## GaAs, pair made of a vacant Ga site and As-site O, charge -1, spin 1/2, about Cs symmetry, nucleus: As with 3 Ga at 2.43 to 2.47 Å, with the most spin, mean of 2 alike
r2SCAN on HSE06 geometries results
remark: the isotropic part lacks core polarization; in a test radical the isotropic part was over 25% off the all-electron value
isotropic ⁷⁵As hyperfine coupling a: 369 MHz
axial ⁷⁵As hyperfine coupling b (A∥ = a + 2b): 81.5 MHz

## Si, pair made of C at an interstitial site and a substitutional As impurity, charge 0, spin 1/2, about Cs symmetry, nucleus: As with 1 C at 1.90 Å and 2 Si at 2.34 Å, part of the defect, 1.9 Å from the atom with the most spin
HSE06 hybrid DFT results
remark: sensitive to the k-mesh; the isotropic part lacks core polarization; in a test radical the isotropic part was over 25% off the all-electron value
isotropic ⁷⁵As hyperfine coupling a: -23.9 MHz
axial ⁷⁵As hyperfine coupling b (A∥ = a + 2b): -5.17 MHz